Q: What does HSE give for type-B NiSi2(111)/Si(111) interface with Te substituted for Si (1.95×10¹⁴ per cm²) (remark: an idealized interface; the same calculation in r2SCAN failed its lab check)?
A: The energy difference ΔE for Si-site substitution in bulk-like Si, measured from the main interface site is 1.46 eV, the energy at the substitutional site in the third Si atomic layer relative to the main interface site is 1.07 eV, the E(Si site, 1st atomic layer of NiSi2) − E(main interface site) is 0.00 eV and the ΔE (substituting for Si in bulk NiSi2, relative to the main interface site) is 1.97 eV.

Q: What does HSE give for the Si0.5Ge0.5/Si(001) heterostructure with an interfacial Ge or Si atom replaced by Tl (1.69×10¹⁴ per cm²) (remark: the alloy is an ordered stand-in)?
A: The energy difference ΔE for Si-site substitution in bulk-like Si, measured from the main interface site is 0.29 eV, the energy for Ge-site substitution in the second Si0.5Ge0.5 atomic layer with respect to the main interfacial site is 0.08 eV, the energy for Si-site substitution in the second Si0.5Ge0.5 atomic layer with respect to the main interfacial site is 0.00 eV and the ΔE (substituting for Si in bulk Si0.5Ge0.5, relative to the main interface site) is -0.06 eV.

Q: What does r²SCAN give for B in place of Al, Ga or In at the interface of In0.5Al0.5P on In0.5Ga0.5P(001) (1.55×10¹⁴ per cm²)?
A: The E(Al site, 1st atomic layer of In0.5Al0.5P) − E(main interface site) is 0.07 eV, the ΔE (substituting for In in bulk In0.5Al0.5P, relative to the main interface site) is 0.23 eV and the ΔE (substituting for Al in bulk In0.5Al0.5P, relative to the main interface site) is 0.09 eV.

Q: What does r²SCAN give for Te_P substitutional defect at the interface between TiN(001) and InP(001) (1.43×10¹⁴ per cm²) (remark: a lone dopant may differ; an idealized interface; this method failed its lab check on Si and Ge)?
A: The ΔE (substituting for P in bulk InP, relative to the main interface site) is 1.33 eV, the energy at the P site in the seventh atomic layer of InP relative to the main interface site is 1.14 eV, the energy on the P site in the third InP atomic layer relative to the main interface site is 0.79 eV and the E(P site, 1st atomic layer of InP) − E(main interface site) is 0.00 eV.